Calculated properties

According to r2SCAN on r2SCAN+rVV10 geometries, (La_Hf, V_O) defect pair at the 180° domain wall parallel to (100) in the polar orthorhombic Pca2₁ phase of Hf0.5Zr0.5O2 (with the tetragonal pattern reversed and the polar layers in register, cations ordered in planes that alternate along c, charge +1, defect at (0, 0, 0) and (-0.25, -0.25, 0.25) of the non-polar parent's cell, 3-fold O site, one defect per 51 Å² of wall, wall moving with oxygen crossing the cation plane) (remark: not checked against measurements) has an energy barrier for moving the defect-free domain wall over the same wall area of 0.105 eV.
According to HSE06 on r2SCAN+rVV10 geometries, the Nb_Li point defect in R3c LiNbO3, located at the 180° domain wall with wall plane (11-20) (the Y wall, charge +4, defect at (0.25, 0.25, 0.25) of the non-polar parent's rhombohedral cell, one defect per 82 Å² of wall) (remark: not checked against measurements) has an energy barrier for moving the defect-free domain wall over the same wall area of 0.219 eV.
According to PBEsol on r2SCAN+rVV10 geometries, (La_Hf, V_O) defect pair at the 180° domain wall parallel to (110) in the polar orthorhombic Pca2₁ phase of HfO2 (with the tetragonal pattern reversed and the polar layers in register, charge +1, defect at (0, 0, 0) and (0.25, -0.25, 0.25) of the non-polar parent's cell, 3-fold O site, one defect per 73 Å² of wall, wall moving with oxygen crossing the cation plane) (remark: not checked against measurements; depends on the cell's width) has an energy barrier for moving the defect-free domain wall over the same wall area of 0.276 eV.
According to LDA on r2SCAN+rVV10 geometries, (Al_Hf, V_O) defect pair at the 180° domain wall parallel to (110) in the polar orthorhombic Pca2₁ phase of HfO2 (with the tetragonal pattern reversed and the polar layers in register, charge +1, defect at (0, 0, 0) and (0.25, -0.25, 0.25) of the non-polar parent's cell, 3-fold O site, one defect per 73 Å² of wall, wall moving with oxygen crossing the cation plane) (remark: not checked against measurements; depends on the cell's width) has an energy barrier for moving the defect-free domain wall over the same wall area of 0.271 eV.
At the HSE06 on r2SCAN+rVV10 geometries level, a vacancy of O at the 180° domain wall on (100) in polar orthorhombic (Pca21) HfO2 (with the tetragonal pattern kept and the polar layers in register, charge +2, defect at (0.25, 0.25, 0.25) of the non-polar parent's cell, 4-fold O site, one defect per 51 Å² of wall, wall moving with oxygen staying in its cation tetrahedron) (remark: not checked against measurements; depends on the cell's width) shows an energy barrier for moving the defect-free domain wall over the same wall area of 0.337 eV.
According to HSE06 on r2SCAN+rVV10 geometries, Nb_Hf at the 180° domain wall on (010) in polar orthorhombic HfO2 (space group Pca2_1) (with the tetragonal pattern kept and the polar layers in register, charge +1, defect at (0, 0, 0) of the non-polar parent's cell, one defect per 53 Å² of wall, wall moving with oxygen staying in its cation tetrahedron) (remark: not checked against measurements) has an energy barrier for moving the defect-free domain wall over the same wall area of 0.254 eV.
At the PBEsol on r2SCAN+rVV10 geometries level, Ce_Hf at the 180° domain wall on (100) in polar orthorhombic HfO2 (space group Pca2_1) (with the tetragonal pattern kept and the polar layers in register, charge 0, defect at (0, 0, 0) of the non-polar parent's cell, one defect per 51 Å² of wall, wall moving with oxygen staying in its cation tetrahedron) (remark: not checked against measurements; depends on the cell's width) shows an energy barrier for moving the defect-free domain wall over the same wall area of 0.321 eV.
According to r2SCAN+rVV10, Li in place of Al at the 180° domain wall on (11-20) in wurtzite AlN (the armchair inversion boundary, charge -2, one defect per 107 Å² of wall, wall moving held flat) (remark: not checked against measurements) has an energy barrier for moving the defect-free domain wall over the same wall area of 2.042 eV.